First-principles data

Cr (Pm-3n), Pd substituting for Cr (12-fold site), 1 in 32; DFT-PBEsol; density of electronic states g(E) within roughly 0.4 eV on either side of the Fermi level 0.892 states/eV per atom
trigonal Ga₄Ti₈CN₃ (P3̄m1, trigonal); MS-PBEl; density of electronic states g(E) within roughly 0.4 eV on either side of the Fermi level 0.403 states/eV per atom
cubic Al₅Se₈ (F4̄3m, cubic), (001) facet, t_film = 15.6 Å; TM (remark: doubtful: it includes the strain energy of another functional's geometry); surface formation energy 0.23 J/m²
B20 CoSi (P213), Be substituting for Co, 1 in 16; vdW-DF2; substitution energy 1.69 eV